Calculated properties

crystal  symmetry  functional  k_film(365 nm)  refractive index n of the film at 365 nm
alpha-FeBiO3  -  r2SCAN with the gap of HSE06, with independent particles  0.05  3.18
InTi2N MAX phase  -  r2SCAN, with independent particles  2.11  2.55
V2MgO5  Cmcm  r2SCAN+U with the gap of HSE06, with independent particles  0.00  2.03
Pd2Te  Cmc2_1  r2SCAN, with independent particles  2.15  2.35
NbSe5  Cmcm  r2SCAN, with independent particles  1.41  3.01
9R-MnBaO3  R-3m  r2SCAN with the gap of HSE06, with independent particles  0.02  2.90
1T-TiTe2  P-3m1  r2SCAN+rVV10, with independent particles  2.20  2.73
V4O7  P-1  r2SCAN+U with the gap of HSE06, with independent particles  0.72  1.91
CoK2O2  P2_1/c  r2SCAN+U with the gap of HSE06, with independent particles  0.00  1.90
Rh2BaGe2  I4/mmm  r2SCAN, with independent particles  2.35  2.05
NbZr3C4  R-3m  r2SCAN, with independent particles  1.96  3.05
KNi4P2  R-3m  r2SCAN, with independent particles  1.74  1.89